Simulation summary

| formula | space group | theory | vibrational free energy F$_{vib}$ at T = 50 K [meV atom⁻¹] | vibrational free energy F$_{vib}$ at T = 100 K [meV atom⁻¹] | vibrational free energy F$_{vib}$ at T = 200 K [meV atom⁻¹] | vibrational free energy F$_{vib}$ at T = 298 K [meV atom⁻¹] | vibrational free energy F$_{vib}$ at T = 600 K [meV atom⁻¹] | vibrational free energy F$_{vib}$ at T = 1000 K [meV atom⁻¹] |
|---|---|---|---|---|---|---|---|---|
| Hf2ZrC2 | R-3m | DFT-r2SCAN | 59 | 57 | 46 | 26 | -71 | -256 |
| copper nickel oxide (Cu$_2$NiO$_2$) | C2/c, monoclinic | r2SCAN+U | 55 | 52 | 37 | 14 | -94 | -294 |